BiSb [R3m] | PBEsol | ΔH_mix from the R-3m end members Bi and Sb: -5.449 meV atom⁻¹